Simulation summary

| compound | system | functional | remark | peak energy of the O K-edge absorption (5th of 5 peaks) [eV] |
|---|---|---|---|---|
| a-Ga2O3 | O atom (neighbours Ga at 1.75 Å (which has 3 O), Ga at 1.81 Å (4 O); 2.66 Å from the defect) at an O vacancy (charge +2; the missing O was bonded to 3 Ga; nearest metals Ga at 2.4 Å, Ga at 2.5 Å, Ga at 2.7 Å, Ga at 3.1 Å and Ga at 3.7 Å), broadened by 1 eV, energy scale aligned to the experimental peak of ZnO | r2SCAN with half a core hole | such values missed their lab check; a learned potential made the glass; includes a lasting rearrangement of the glass | 546.7 |
| a-In–Ga–Zn–O with cation ratio In:Ga:Zn = 2:3:1 | O atom (neighbours Ga at 1.84 Å (which has 4 O), In at 2.20 Å (6 O), In at 2.21 Å (5 O)), sample 6, generated by quenching, no defect introduced, smeared by 1 eV, energy axis anchored to the peak position measured for ZnO | r2SCAN with half a core hole | such values missed their lab check; a learned potential made the glass | 545.2 |
| amorphous In-Ga-Zn oxide (In:Ga:Zn = 2:1:1) | O atom (neighbours Ga at 1.91 Å (which has 4 O), Zn at 1.96 Å (4 O), In at 2.24 Å (6 O), In at 2.33 Å (6 O); 2.3 Å from the defect) at an O vacancy (charge +2; the missing O was bonded to 1 In and 2 Ga; nearest metals In at 2.0 Å, Ga at 2.6 Å, Ga at 2.7 Å, Zn at 3.1 Å and Zn at 3.3 Å), 1 eV broadening, energy scale calibrated to ZnO's measured peak | r2SCAN with half a core hole | such values missed their lab check; a learned potential made the glass | 545.5 |
| amorphous In-Ga-Zn oxide (In:Ga:Zn = 1:4:1) | O atom (neighbours Ga at 1.83 Å (which has 4 O), Ga at 1.89 Å (4 O), In at 2.20 Å (5 O)), defect-free, quenched sample 3, 1 eV broadening, energy scale calibrated to ZnO's measured peak | r2SCAN with half a core hole | such values missed their lab check; a learned potential made the glass | 545.2 |